Relaxed structures from a DFT study of a neutral Bi atom on Si's site in clean Si(001)-2×1, with its top layer of Ge

They can include metastable forms and reference structures, such as a clean host or a free molecule. Learned potentials proposed many of the starting structures, and made any amorphous part.

A slab (BiGe16H32Si207, net moment 1 μB), relaxed in r2SCAN+rVV10 with the first 64 atoms held:
256
Lattice="15.3748 0 0 0 15.3748 0 0 0 32.5" pbc="T T F"
H 1.133 1.922 6
H 2.711 1.922 6
H 4.977 1.922 6
H 6.554 1.922 6
H 8.82 1.922 6
H 10.398 1.922 6
H 12.664 1.922 6
H 14.242 1.922 6
H 1.133 5.766 6
H 2.711 5.766 6
H 4.977 5.766 6
H 6.554 5.766 6
H 8.82 5.766 6
H 10.398 5.766 6
H 12.664 5.766 6
H 14.242 5.766 6
H 1.133 9.609 6
H 2.711 9.609 6
H 4.977 9.609 6
H 6.554 9.609 6
H 8.82 9.609 6
H 10.398 9.609 6
H 12.664 9.609 6
H 14.242 9.609 6
H 1.133 13.453 6
H 2.711 13.453 6
H 4.977 13.453 6
H 6.554 13.453 6
H 8.82 13.453 6
H 10.398 13.453 6
H 12.664 13.453 6
H 14.242 13.453 6
Si 0 1.922 6.968
Si 3.844 1.922 6.968
Si 7.687 1.922 6.968
Si 11.531 1.922 6.968
Si 0 5.766 6.968
Si 3.844 5.766 6.968
Si 7.687 5.766 6.968
Si 11.531 5.766 6.968
Si 0 9.609 6.968
Si 3.844 9.609 6.968
Si 7.687 9.609 6.968
Si 11.531 9.609 6.968
Si 0 13.453 6.968
Si 3.844 13.453 6.968
Si 7.687 13.453 6.968
Si 11.531 13.453 6.968
Si 0 0 8.327
Si 3.844 0 8.327
Si 7.687 0 8.327
Si 11.531 0 8.327
Si 0 3.844 8.327
Si 3.844 3.844 8.327
Si 7.687 3.844 8.327
Si 11.531 3.844 8.327
Si 0 7.687 8.327
Si 3.844 7.687 8.327
Si 7.687 7.687 8.327
Si 11.531 7.687 8.327
Si 0 11.531 8.327
Si 3.844 11.531 8.327
Si 7.687 11.531 8.327
Si 11.531 11.531 8.327
Si 1.921 3.843 9.681
Si 5.765 3.842 9.688
Si 9.609 3.842 9.682
Si 13.454 3.843 9.687
Si 1.921 7.689 9.681
Si 5.765 7.689 9.688
Si 9.61 7.689 9.682
Si 13.454 7.688 9.687
Si 1.92 11.535 9.679
Si 5.766 11.533 9.688
Si 9.608 11.533 9.683
Si 13.454 11.535 9.685
Si 1.92 15.37 9.679
Si 5.766 15.373 9.688
Si 9.609 15.373 9.683
Si 13.455 15.37 9.685
Si 1.915 1.916 11.031
Si 5.765 1.92 11.049
Si 9.61 1.92 11.039
Si 13.46 1.916 11.042
Si 1.919 5.766 11.037
Si 5.762 5.766 11.047
Si 9.612 5.766 11.037
Si 13.456 5.766 11.048
Si 1.915 9.615 11.031
Si 5.765 9.611 11.049
Si 9.61 9.611 11.039
Si 13.46 9.615 11.042
Si 1.922 13.453 11.042
Si 9.609 13.453 11.043
Si 5.765 13.453 11.053
Si 13.454 13.453 11.053
Si 0.007 1.918 12.405
Si 3.828 1.907 12.39
Si 7.693 1.917 12.405
Si 11.534 1.908 12.391
Si 0.007 5.766 12.407
Si 3.834 5.766 12.401
Si 7.693 5.766 12.397
Si 11.528 5.766 12.401
Si 0.007 9.613 12.405
Si 3.828 9.624 12.391
Si 7.693 9.613 12.405
Si 11.535 9.624 12.391
Si 0.007 13.452 12.407
Si 3.837 13.452 12.408
Si 7.693 13.453 12.409
Si 11.525 13.453 12.408
Si 3.814 3.828 13.741
Si 11.547 3.829 13.742
Si 3.809 7.705 13.742
Si 11.541 7.704 13.741
Si 3.829 -0.001 13.768
Si 7.694 -0.001 13.771
Si 11.522 -0.001 13.769
Si 0.014 3.841 13.764
Si 7.7 3.847 13.758
Si 0.008 7.69 13.765
Si 7.694 7.685 13.759
Si 0.014 11.532 13.768
Si 3.834 11.532 13.77
Si 7.7 11.531 13.771
Si 11.528 11.533 13.77
Si 0.009 15.373 13.768
Si 5.747 3.805 15.067
Si 9.635 3.805 15.11
Si 13.462 3.839 15.108
Si 5.74 7.728 15.071
Si 9.628 7.727 15.11
Si 13.454 7.693 15.108
Si 5.768 11.533 15.11
Si 9.614 11.534 15.15
Si 13.46 11.533 15.11
Si 5.76 15.371 15.11
Si 9.607 15.372 15.15
Si 13.453 15.372 15.109
Si 1.921 3.839 15.151
Si 1.915 7.692 15.151
Si 1.924 11.533 15.152
Si 1.918 15.372 15.151
Si 5.558 5.765 16.319
Si 9.81 5.767 16.379
Si 1.919 1.919 16.52
Si 5.754 1.917 16.468
Si 9.618 1.916 16.526
Si 13.457 1.918 16.461
Si 1.899 5.765 16.518
Si 13.478 5.766 16.455
Si 1.92 9.612 16.523
Si 5.757 9.616 16.475
Si 9.617 9.616 16.528
Si 13.456 9.612 16.463
Si 1.922 13.453 16.524
Si 5.764 13.452 16.468
Si 9.612 13.453 16.525
Si 13.455 13.454 16.465
Si 7.656 1.872 17.845
Si 3.866 1.916 17.858
Si 11.57 1.913 17.854
Si 15.345 1.918 17.855
Si 3.822 5.767 17.875
Bi 7.653 5.771 17.881
Si 11.616 5.766 17.87
Si 15.345 5.765 17.863
Si 3.866 9.615 17.862
Si 11.568 9.618 17.856
Si 15.345 9.612 17.857
Si 7.658 9.665 17.854
Si 3.872 13.45 17.858
Si 7.658 13.449 17.855
Si 11.565 13.453 17.854
Si 15.346 13.453 17.856
Si 15.342 -0.001 19.22
Si 3.877 3.833 19.223
Si 11.557 3.831 19.213
Si 15.31 3.838 19.217
Si 3.918 7.698 19.226
Si 11.595 7.7 19.216
Si 15.35 7.691 19.22
Si 3.877 11.534 19.227
Si 11.553 11.538 19.219
Si 15.309 11.532 19.218
Si 7.628 11.558 19.241
Si 7.657 15.35 19.223
Si 3.907 15.37 19.22
Si 11.593 15.371 19.219
Si 7.628 3.625 19.39
Si 7.671 7.912 19.398
Si 1.941 0 20.483
Si 9.629 0 20.484
Si 1.901 3.843 20.484
Si 9.632 3.836 20.547
Si 1.949 7.69 20.487
Si 1.899 11.531 20.483
Si 9.597 11.525 20.506
Si 9.682 7.715 20.555
Si 13.47 0 20.673
Si 5.704 3.829 20.739
Si 13.427 3.838 20.667
Si 5.752 7.713 20.744
Si 13.474 7.69 20.668
Si 5.741 11.522 20.69
Si 13.425 11.534 20.664
Si 5.783 15.371 20.673
Si 1.923 1.92 21.828
Si 1.929 5.765 21.825
Si 1.931 9.613 21.832
Si 1.915 13.453 21.825
Si 9.605 13.461 21.827
Si 9.626 1.898 21.857
Si 9.551 5.773 21.863
Si 9.58 9.634 21.889
Si 5.756 1.893 22.1
Si 13.436 1.921 22.07
Si 5.817 5.766 22.114
Si 13.454 5.764 22.053
Si 5.797 9.633 22.134
Si 13.455 9.613 22.058
Si 5.765 13.453 22.069
Si 13.433 13.45 22.064
Si 7.77 2.048 23.346
Si 0.072 2.052 23.32
Si 0.079 5.639 23.318
Si 11.447 5.81 23.312
Si 3.777 5.892 23.324
Si 3.769 9.488 23.346
Si 11.469 9.567 23.349
Si 0.079 9.739 23.323
Si 0.063 13.323 23.318
Si 7.765 13.313 23.335
Si 3.756 13.576 23.328
Si 11.433 13.579 23.333
Si 3.751 1.778 23.351
Si 11.451 1.78 23.365
Si 7.8 5.801 23.405
Si 7.8 9.575 23.403
Ge 2.904 3.845 24.139
Ge 0.938 7.688 24.139
Ge 2.888 11.53 24.148
Ge 0.923 15.372 24.133
Ge 8.625 15.364 24.147
Ge 10.534 3.809 24.178
Ge 10.532 11.559 24.187
Ge 10.574 7.684 24.518
Ge 0.522 3.846 24.931
Ge 8.163 3.885 24.911
Ge 3.315 7.681 24.941
Ge 8.068 7.688 24.945
Ge 0.507 11.536 24.936
Ge 8.156 11.488 24.918
Ge 3.292 15.358 24.951
Ge 11.006 15.355 24.962

A slab (BiGe16H32Si207, net moment 1 μB), relaxed in r2SCAN+rVV10 with the first 64 atoms held:
256
Lattice="15.3748 0 0 0 15.3748 0 0 0 32.5" pbc="T T F"
H 1.133 1.922 6
H 2.711 1.922 6
H 4.977 1.922 6
H 6.554 1.922 6
H 8.82 1.922 6
H 10.398 1.922 6
H 12.664 1.922 6
H 14.242 1.922 6
H 1.133 5.766 6
H 2.711 5.766 6
H 4.977 5.766 6
H 6.554 5.766 6
H 8.82 5.766 6
H 10.398 5.766 6
H 12.664 5.766 6
H 14.242 5.766 6
H 1.133 9.609 6
H 2.711 9.609 6
H 4.977 9.609 6
H 6.554 9.609 6
H 8.82 9.609 6
H 10.398 9.609 6
H 12.664 9.609 6
H 14.242 9.609 6
H 1.133 13.453 6
H 2.711 13.453 6
H 4.977 13.453 6
H 6.554 13.453 6
H 8.82 13.453 6
H 10.398 13.453 6
H 12.664 13.453 6
H 14.242 13.453 6
Si 0 1.922 6.968
Si 3.844 1.922 6.968
Si 7.687 1.922 6.968
Si 11.531 1.922 6.968
Si 0 5.766 6.968
Si 3.844 5.766 6.968
Si 7.687 5.766 6.968
Si 11.531 5.766 6.968
Si 0 9.609 6.968
Si 3.844 9.609 6.968
Si 7.687 9.609 6.968
Si 11.531 9.609 6.968
Si 0 13.453 6.968
Si 3.844 13.453 6.968
Si 7.687 13.453 6.968
Si 11.531 13.453 6.968
Si 0 0 8.327
Si 3.844 0 8.327
Si 7.687 0 8.327
Si 11.531 0 8.327
Si 0 3.844 8.327
Si 3.844 3.844 8.327
Si 7.687 3.844 8.327
Si 11.531 3.844 8.327
Si 0 7.687 8.327
Si 3.844 7.687 8.327
Si 7.687 7.687 8.327
Si 11.531 7.687 8.327
Si 0 11.531 8.327
Si 3.844 11.531 8.327
Si 7.687 11.531 8.327
Si 11.531 11.531 8.327
Si 1.922 0 9.685
Si 5.765 0 9.689
Si 9.61 0 9.684
Si 13.453 0 9.69
Si 1.922 3.842 9.686
Si 5.758 3.823 9.677
Si 9.617 3.823 9.671
Si 13.453 3.842 9.692
Si 1.922 7.687 9.687
Si 5.768 7.687 9.687
Si 9.607 7.687 9.681
Si 13.453 7.687 9.693
Si 1.922 11.533 9.686
Si 13.453 11.533 9.692
Si 5.758 11.552 9.677
Si 9.617 11.552 9.671
Si 1.92 1.92 11.045
Si 5.727 5.746 11.023
Si 9.648 5.746 11.012
Si 1.918 5.764 11.045
Si 1.918 9.61 11.045
Si 5.727 9.629 11.022
Si 9.648 9.629 11.013
Si 1.92 13.455 11.045
Si 5.762 1.915 11.06
Si 9.613 1.915 11.05
Si 13.455 1.92 11.056
Si 13.457 5.765 11.055
Si 13.457 9.61 11.055
Si 5.762 13.46 11.06
Si 9.613 13.459 11.05
Si 13.455 13.454 11.056
Si 7.693 5.561 12.276
Si 7.692 9.814 12.276
Si 0.006 1.92 12.415
Si 3.833 1.917 12.414
Si 7.693 1.894 12.413
Si 11.53 1.917 12.414
Si 0.006 5.763 12.418
Si 3.828 5.754 12.422
Si 11.534 5.755 12.422
Si 0.006 9.611 12.418
Si 3.828 9.621 12.422
Si 11.534 9.62 12.422
Si 0.006 13.454 12.415
Si 3.833 13.458 12.414
Si 7.693 13.48 12.413
Si 11.53 13.458 12.414
Si 0.007 0 13.778
Si 3.828 0 13.781
Si 7.694 0 13.791
Si 11.523 0 13.781
Si 0.012 3.841 13.778
Si 3.827 3.835 13.781
Si 7.7 3.788 13.797
Si 11.534 3.835 13.781
Si 0.007 7.687 13.776
Si 3.773 7.688 13.769
Bi 7.696 7.687 13.802
Si 11.577 7.688 13.771
Si 0.012 11.534 13.778
Si 3.827 11.541 13.781
Si 11.534 11.541 13.781
Si 7.7 11.587 13.797
Si 5.757 0 15.125
Si 13.453 0 15.124
Si 5.756 3.837 15.123
Si 13.462 3.84 15.127
Si 13.478 7.687 15.136
Si 5.756 11.538 15.123
Si 13.462 11.535 15.127
Si 1.916 0 15.163
Si 9.611 0 15.164
Si 1.92 3.84 15.166
Si 9.626 3.837 15.163
Si 1.891 7.687 15.176
Si 1.92 11.535 15.166
Si 9.626 11.538 15.163
Si 5.542 7.688 15.287
Si 9.827 7.687 15.328
Si 1.92 1.919 16.536
Si 5.763 1.919 16.485
Si 9.613 1.918 16.54
Si 13.456 1.919 16.48
Si 5.741 5.722 16.528
Si 1.917 5.759 16.539
Si 13.459 5.759 16.483
Si 1.917 9.616 16.539
Si 13.459 9.616 16.483
Si 5.741 9.653 16.529
Si 1.92 13.456 16.536
Si 5.762 13.456 16.484
Si 9.613 13.457 16.54
Si 13.456 13.456 16.48
Si 9.636 5.722 16.587
Si 9.636 9.653 16.586
Si 3.868 1.92 17.872
Si 7.659 1.923 17.868
Si 11.566 1.919 17.872
Si 15.346 1.921 17.871
Si 3.847 5.749 17.904
Si 11.589 5.749 17.904
Si 7.659 5.767 17.884
Si 15.346 5.76 17.877
Si 3.847 9.626 17.903
Si 7.66 9.608 17.884
Si 11.588 9.626 17.903
Si 15.346 9.614 17.877
Si 3.868 13.456 17.872
Si 7.659 13.452 17.868
Si 11.566 13.456 17.872
Si 15.346 13.453 17.872
Si 3.903 0 19.236
Si 7.66 0 19.227
Si 11.595 0 19.237
Si 15.348 0 19.23
Si 7.628 3.838 19.238
Si 15.314 3.838 19.239
Si 3.901 7.687 19.243
Si 7.661 7.687 19.241
Si 11.598 7.687 19.244
Si 15.347 7.687 19.23
Si 7.627 11.537 19.238
Si 15.314 11.536 19.239
Si 3.86 3.827 19.251
Si 11.572 3.827 19.251
Si 3.86 11.548 19.251
Si 11.572 11.548 19.251
Si 1.937 0 20.505
Si 9.626 0 20.5
Si 1.896 3.836 20.518
Si 9.595 3.842 20.506
Si 1.935 7.687 20.508
Si 9.63 7.686 20.507
Si 1.896 11.539 20.518
Si 9.595 11.533 20.506
Si 5.791 0 20.678
Si 13.48 0 20.684
Si 5.741 3.841 20.684
Si 13.438 3.836 20.697
Si 5.788 7.687 20.686
Si 13.483 7.687 20.689
Si 5.741 11.533 20.685
Si 13.439 11.539 20.697
Si 9.61 1.919 21.84
Si 1.92 5.765 21.846
Si 9.612 5.763 21.843
Si 1.92 9.61 21.843
Si 9.611 9.611 21.84
Si 9.609 13.456 21.842
Si 1.918 1.915 21.85
Si 1.918 13.46 21.852
Si 5.768 1.919 22.073
Si 13.458 1.915 22.084
Si 5.766 5.764 22.074
Si 13.456 5.764 22.079
Si 5.766 9.611 22.074
Si 13.456 9.61 22.078
Si 5.767 13.456 22.074
Si 13.459 13.46 22.084
Si 3.766 1.793 23.335
Si 11.45 1.794 23.335
Si 0.082 2.041 23.349
Si 7.769 2.047 23.333
Si 0.081 5.636 23.341
Si 7.769 5.635 23.333
Si 3.765 5.895 23.334
Si 11.452 5.893 23.336
Si 3.764 9.483 23.333
Si 11.452 9.483 23.334
Si 0.082 9.734 23.34
Si 7.769 9.735 23.332
Si 0.081 13.329 23.35
Si 7.768 13.325 23.334
Si 3.767 13.585 23.336
Si 11.451 13.585 23.335
Ge 2.913 3.844 24.146
Ge 8.622 7.685 24.145
Ge 2.914 11.535 24.147
Ge 10.598 11.534 24.145
Ge 8.622 15.373 24.149
Ge 10.602 3.844 24.152
Ge 0.936 7.685 24.153
Ge 0.942 15.373 24.167
Ge 3.322 0.003 24.949
Ge 10.995 0.002 24.943
Ge 0.541 3.842 24.946
Ge 8.226 3.841 24.938
Ge 3.313 7.69 24.942
Ge 10.995 7.69 24.94
Ge 0.542 11.528 24.946
Ge 8.224 11.529 24.938

A slab (BiGe16H32Si207, net moment 1 μB), relaxed in r2SCAN+rVV10 with the first 64 atoms held:
256
Lattice="15.3748 0 0 0 15.3748 0 0 0 32.5" pbc="T T F"
H 1.133 1.922 6
H 2.711 1.922 6
H 4.977 1.922 6
H 6.554 1.922 6
H 8.82 1.922 6
H 10.398 1.922 6
H 12.664 1.922 6
H 14.242 1.922 6
H 1.133 5.766 6
H 2.711 5.766 6
H 4.977 5.766 6
H 6.554 5.766 6
H 8.82 5.766 6
H 10.398 5.766 6
H 12.664 5.766 6
H 14.242 5.766 6
H 1.133 9.609 6
H 2.711 9.609 6
H 4.977 9.609 6
H 6.554 9.609 6
H 8.82 9.609 6
H 10.398 9.609 6
H 12.664 9.609 6
H 14.242 9.609 6
H 1.133 13.453 6
H 2.711 13.453 6
H 4.977 13.453 6
H 6.554 13.453 6
H 8.82 13.453 6
H 10.398 13.453 6
H 12.664 13.453 6
H 14.242 13.453 6
Si 0 1.922 6.968
Si 3.844 1.922 6.968
Si 7.687 1.922 6.968
Si 11.531 1.922 6.968
Si 0 5.766 6.968
Si 3.844 5.766 6.968
Si 7.687 5.766 6.968
Si 11.531 5.766 6.968
Si 0 9.609 6.968
Si 3.844 9.609 6.968
Si 7.687 9.609 6.968
Si 11.531 9.609 6.968
Si 0 13.453 6.968
Si 3.844 13.453 6.968
Si 7.687 13.453 6.968
Si 11.531 13.453 6.968
Si 0 0 8.327
Si 3.844 0 8.327
Si 7.687 0 8.327
Si 11.531 0 8.327
Si 0 3.844 8.327
Si 3.844 3.844 8.327
Si 7.687 3.844 8.327
Si 11.531 3.844 8.327
Si 0 7.687 8.327
Si 3.844 7.687 8.327
Si 7.687 7.687 8.327
Si 11.531 7.687 8.327
Si 0 11.531 8.327
Si 3.844 11.531 8.327
Si 7.687 11.531 8.327
Si 11.531 11.531 8.327
Si 1.922 0 9.684
Si 5.765 0 9.69
Si 9.61 0 9.684
Si 13.453 0 9.69
Si 1.922 3.842 9.686
Si 5.758 3.823 9.677
Si 9.617 3.823 9.672
Si 13.453 3.842 9.692
Si 1.922 7.687 9.687
Si 5.768 7.687 9.687
Si 9.607 7.687 9.681
Si 13.453 7.687 9.693
Si 1.922 11.533 9.686
Si 13.453 11.533 9.692
Si 5.758 11.552 9.677
Si 9.617 11.552 9.671
Si 1.92 1.921 11.044
Si 5.727 5.746 11.023
Si 9.648 5.746 11.013
Si 1.918 5.765 11.044
Si 1.918 9.61 11.044
Si 5.727 9.629 11.023
Si 9.648 9.629 11.013
Si 1.92 13.454 11.044
Si 5.762 1.915 11.061
Si 9.613 1.915 11.05
Si 13.455 1.92 11.056
Si 13.457 5.765 11.055
Si 13.457 9.61 11.055
Si 5.762 13.459 11.061
Si 9.613 13.459 11.05
Si 13.455 13.454 11.056
Si 7.693 5.561 12.277
Si 7.693 9.813 12.277
Si 0.007 1.92 12.413
Si 3.833 1.918 12.414
Si 7.693 1.894 12.413
Si 11.53 1.918 12.414
Si 0.007 5.763 12.417
Si 3.828 5.755 12.422
Si 11.534 5.755 12.422
Si 0.006 9.611 12.417
Si 3.828 9.621 12.421
Si 11.534 9.621 12.422
Si 0.007 13.454 12.414
Si 3.833 13.457 12.414
Si 7.694 13.48 12.413
Si 11.53 13.458 12.414
Si 0.008 0 13.776
Si 3.828 0 13.78
Si 7.694 0 13.791
Si 11.522 0 13.781
Si 0.013 3.841 13.777
Si 3.827 3.835 13.781
Si 7.701 3.788 13.798
Si 11.534 3.835 13.781
Si 0.008 7.687 13.775
Si 3.773 7.688 13.769
Bi 7.695 7.687 13.803
Si 11.575 7.688 13.771
Si 0.013 11.533 13.777
Si 3.827 11.54 13.781
Si 11.534 11.54 13.781
Si 7.701 11.586 13.798
Si 5.756 0 15.124
Si 13.454 0 15.12
Si 5.756 3.838 15.121
Si 13.464 3.84 15.125
Si 13.478 7.687 15.134
Si 5.756 11.537 15.121
Si 13.464 11.534 15.125
Si 1.917 0 15.162
Si 9.611 0 15.165
Si 1.919 3.841 15.166
Si 9.627 3.838 15.164
Si 1.89 7.688 15.176
Si 1.919 11.534 15.167
Si 9.627 11.537 15.164
Si 5.541 7.687 15.288
Si 9.827 7.688 15.329
Si 1.921 1.919 16.535
Si 5.763 1.92 16.481
Si 9.613 1.919 16.54
Si 13.456 1.918 16.477
Si 5.743 5.722 16.53
Si 1.919 5.759 16.54
Si 13.458 5.76 16.481
Si 1.919 9.616 16.541
Si 13.457 9.615 16.482
Si 5.744 9.653 16.53
Si 1.921 13.456 16.535
Si 5.763 13.455 16.481
Si 9.613 13.456 16.54
Si 13.456 13.456 16.477
Si 9.634 5.722 16.588
Si 9.634 9.653 16.588
Si 3.869 1.923 17.871
Si 7.657 1.927 17.866
Si 11.569 1.92 17.87
Si 15.345 1.919 17.869
Si 3.849 5.75 17.905
Si 11.589 5.748 17.903
Si 7.659 5.77 17.889
Si 15.345 5.762 17.876
Si 3.849 9.625 17.905
Si 7.659 9.605 17.889
Si 11.589 9.626 17.903
Si 15.345 9.613 17.876
Si 7.657 13.448 17.866
Si 3.869 13.451 17.87
Si 11.569 13.455 17.87
Si 15.345 13.456 17.869
Si 3.908 0 19.227
Si 7.659 0 19.218
Si 11.594 0 19.232
Si 15.343 0 19.234
Si 7.629 3.839 19.24
Si 11.565 3.825 19.25
Si 15.309 3.838 19.234
Si 3.917 7.687 19.245
Si 11.593 7.687 19.242
Si 15.349 7.687 19.235
Si 7.629 11.536 19.24
Si 15.309 11.537 19.234
Si 3.869 3.829 19.255
Si 7.665 7.687 19.251
Si 3.869 11.546 19.255
Si 11.565 11.55 19.25
Si 1.942 0 20.494
Si 9.624 -0.001 20.487
Si 1.893 3.838 20.506
Si 9.593 3.853 20.511
Si 1.947 7.687 20.5
Si 9.639 7.686 20.517
Si 1.893 11.538 20.506
Si 9.593 11.521 20.512
Si 5.791 0 20.672
Si 13.473 0.001 20.689
Si 13.435 3.834 20.691
Si 5.748 3.854 20.695
Si 5.792 7.687 20.702
Si 13.477 7.688 20.686
Si 5.748 11.521 20.695
Si 13.435 11.542 20.691
Si 1.917 1.916 21.844
Si 9.604 1.916 21.829
Si 1.928 5.764 21.843
Si 1.927 9.611 21.842
Si 1.916 13.459 21.844
Si 9.604 13.458 21.832
Si 9.56 5.767 21.856
Si 9.559 9.605 21.855
Si 5.775 1.918 22.066
Si 13.442 1.92 22.09
Si 5.816 5.766 22.102
Si 13.46 5.764 22.073
Si 5.815 9.608 22.101
Si 13.459 9.613 22.073
Si 5.775 13.456 22.066
Si 13.442 13.457 22.09
Si 3.773 1.794 23.33
Si 11.429 1.795 23.341
Si 0.074 2.046 23.346
Si 7.768 2.056 23.338
Si 0.083 5.638 23.341
Si 11.446 5.812 23.32
Si 3.788 5.895 23.327
Si 3.787 9.477 23.326
Si 11.445 9.567 23.319
Si 0.083 9.737 23.341
Si 0.074 13.329 23.346
Si 7.766 13.317 23.34
Si 3.772 13.581 23.329
Si 11.431 13.585 23.343
Si 7.8 5.798 23.392
Si 7.799 9.572 23.391
Ge 8.62 -0.001 24.14
Ge 2.918 3.849 24.14
Ge 2.918 11.525 24.139
Ge 0.944 0 24.157
Ge 10.522 3.819 24.178
Ge 0.948 7.687 24.154
Ge 10.522 11.562 24.178
Ge 10.561 7.69 24.504
Ge 3.328 -0.001 24.944
Ge 10.997 0.003 24.95
Ge 0.54 3.843 24.948
Ge 8.152 3.89 24.91
Ge 3.331 7.687 24.94
Ge 8.059 7.686 24.933
Ge 0.54 11.531 24.948
Ge 8.151 11.481 24.909
